First-principles data

compound, case, functional, remark, result
"AlN(0001), with NH2 on three in four of the top Al atoms and NH3 on the rest", "band of the Al-N stretch of NH2 bonded to Al (mixed with the motion of the slab's own bonds; the higher in wavenumber of 2 such; one mode per cell), 1.0 nm² cell", DFT (PBEsol), "the slab has an unscreened polarization field; less sure, as it couples to atoms that were held", band position (harmonic approximation) 715 cm^-1
clean Si(001)-2×1, "band of the C-H stretch of CH bonded to three Si (one mode per cell) at the reacting site after the step PH3(g) → PH2* + H* (at the two atoms of one dimer (bare Si and bare C)), 2.4 nm² cell", r2SCAN+rVV10, the product may have lower forms, band position (harmonic approximation) 3007 cm^-1; anharmonic wavenumber estimated from a Morse potential 2873 cm^-1; vibrational wavenumber in the harmonic approximation with hydrogen exchanged for deuterium 2206 cm^-1